With SevenNet-l3i5 (machine-learned potential), we obtain for Cu2GaN2I (space group No. 119) a single-crystal elastic constant C44 of 22.41 GPa.